Calculated properties

formula	symmetry	functional	result
orthorhombic ZrGaF7	#67	r2SCAN meta-GGA	crystal density 4.54 g/cm3; formation energy ΔE_cp relative to the most competing phases 28 meV per atom; atomisation energy per atom 5.14 eV atom⁻¹
tetragonal Zn13K2Te14	#137	HSE06 hybrid DFT	calculated E_g^dir 2.04 eV
orthorhombic Al2AgAsS2	#36	r2SCAN meta-GGA	shear modulus μ 25 GPa; Young's modulus 68 GPa
rhombohedral NaLaTi2O6 (sodium lanthanum titanate)	#155	r2SCAN meta-GGA	crystal density 5.10 g/cm3; formation energy ΔE_cp relative to the most competing phases 24 meV per atom; atomisation energy per atom 6.45 eV atom⁻¹
cubic Sn6InBiTe8	#225	r2SCAN meta-GGA	mean atomic volume 32.7 Å3/atom
A15 AuTa3	#223	r2SCAN meta-GGA	crystal density 17.37 g/cm3; atomisation energy per atom 6.88 eV atom⁻¹; D(E_F) 1.474 per eV per atom
tetragonal Sn2GeSi	#122	HSE06 hybrid DFT	calculated E_g 0.59 eV
cubic Nb21Ti6C26	#225	r2SCAN meta-GGA	ΔH_f -0.73 eV atom⁻¹